Simulation summary

| Compound | Space group | Theory | Formation energy [eV per atom] |
|---|---|---|---|
| Ga<sub>2</sub>AlSbAs<sub>2</sub> | No. 6 | MACE-MPA-0 (machine-learned potential) | -0.3 |
| GdCo<sub>2</sub>Al<sub>9</sub> | No. 191 | PBE+U | -0.4 |